Task: estimate the DFT (PBEsol) result for orthorhombic Ge2 Ir1 Pt1 [Pmc21].
Answer: atomic volume 16 A^3/atom

Q: What does WC give for tetragonal Cu1 In2 P1 S2 [I-4m2]?
A: The atomic volume is 23 A^3/atom.

Q: What does DFT (PBEsol) give for tetragonal As2 La2 O2 Pd1 Zn1 [P-4m2] (+0.8% uniaxial strain along [100]) (remark: without LO-TO splitting)?
A: The highest phonon wavenumber at q = 0 (without LO–TO splitting) is 414 1/cm.

Task: estimate the rev-vdW-DF2 result for hexagonal Ca1 Cu1 Ni1 Si1 [P-6m2].
Answer: calculated energy gap 0.0 eV

Task: estimate the DFT (r2SCAN) result for tetragonal Ca1 In1 La2 N1 [P4/mmm].
Answer: ΔH_f -1.0 eV atom⁻¹

Task: estimate the hybrid DFT (HSE06) result for PtAl4Sn [P4/mmm] (remark: without LO-TO splitting).
Answer: highest phonon wavenumber at q = 0 (without LO–TO splitting) 362 1/cm

Q: What does hybrid DFT (HSE06) give for Mg2Pd3Sn [C2/m]?
A: The N(E) within ~0.4 eV of E_F is 0.289 states/eV per atom.

Task: estimate the hybrid DFT (HSE06) result for tetragonal Fr2 H3 Rb1 [I4/mmm] (-2% biaxial strain in the (100) plane).
Answer: calculated smallest direct gap 3.025 eV

Task: estimate the DFT (PBEsol) result for tetragonal Ag1 In1 Mn1 Zn1 [P4mm] (-2.25% uniaxial strain along [110]) (remark: doubtful: it relaxed to a cell whose proportions differ from the given one's by over 8%).
Answer: N(E) within ~0.2 eV of E_F 0.529 states/eV per atom, mean Fermi speed 3.933 10⁵ m/s, spin polarization P close to the Fermi level -8.14 %, maximum atom-resolved spin moment 2.831 Bohr magnetons, strain energy 2.032 meV atom⁻¹ and σ_uniaxial (tensile > 0) -1.750 GPa

Q: What does DFT (PBEsol) give for monoclinic Au2 Ge1 Se3 [Cc] (remark: without LO-TO splitting)?
A: The highest phonon wavenumber at q = 0 (without LO–TO splitting) is 274 1/cm.

Task: estimate the vdW-DF-cx result for rhombohedral C1 Ge2 Sn1 [R3m] (at 6 GPa).
Answer: N(E) within ~0.2 eV of E_F 0.092 states/eV per atom

Q: What does DFT (PBEsol) give for tetragonal Ag3 Sc2 [I4/mmm] (at 10 GPa) (remark: without LO-TO splitting)?
A: The highest phonon wavenumber at q = 0 (without LO–TO splitting) is 266 1/cm.